Simulation summary

the reaction MoO(PhEt)* → Mo(PhEt)* + O* on Mo(321), PhEt: ethylbenzene by rev-vdW-DF2 → molybdenum-oxygen distance in the activated complex (bond being broken) 3.13 angstrom, absolute value of the transition-state imaginary frequency, frozen slab 164 cm⁻¹, q_Bader(ads) at the TS -1.98 e, ΔZPE‡ (forward) -0.01 eV